Calculated properties

- HfCu2BaS4 [#23]: BLYP (remark: doubtful) electron effective mass 0.86 electron masses
- Ba4SiGeTe8 [Pm]: GGA-PBEsol hole mass (harmonic mean over directions) 0.256 m_e, highest zone-centre vibration of the computed cell 353.4 cm⁻¹, energy of mixing from Ba2SiTe4 and Ba2GeTe4 in the P21/m structure 0.672 meV/atom
- CuTa2 [#11]: HSE06 hybrid DFT volume 16.1 Å³ per atom
- NiAu2ScB [#123]: HSEsol density of states within about 0.2 eV of the Fermi level 0.373 states/eV per atom
- Sn2HfS6 [#148], under an applied pressure of 2 GPa: optPBE-vdW calculated band gap 0.40 eV
- Ni3Mg2As [#166]: mBEEF (remark: doubtful: it includes the strain energy of another functional's geometry) formation energy -0.46 eV per atom
- AgAuSrBa [#216]: GGA-PBEsol elastic constant C44 16.31 GPa, Drude plasma energy (mean over directions) 4.544 eV, resistivity times mean free path, ρλ (mean over directions) 13.68 10⁻¹⁶ Ω m², Poisson's ratio (Hill average) 0.308, longitudinal speed of sound in a polycrystal 2.746 km/s, transverse speed of sound in a polycrystal 1.446 km/s
- Ti4SiO [#10]: GGA-PBEsol lowest optical phonon at the zone centre (negative if imaginary) 26.02 cm⁻¹
- CuPdSr2As2 [#187]: r2SCAN meta-GGA (remark: doubtful) resistivity from phonons at 300 K (in the basal plane) 17.98 μΩ cm, electron-phonon coupling constant λ 0.278, electrons' mean free path at 300 K 12.46 nm
- BiNa2Cs [#59], under an applied pressure of 6 GPa: GGA-PBEsol calculated band gap 0.49 eV
- Ir2CaBP [#107]: HSE06 hybrid DFT volume 15.4 Å³ per atom
- MoInO4F [#12]: PET-OMAD-S (machine-learned potential) volume 17.5 Å³ per atom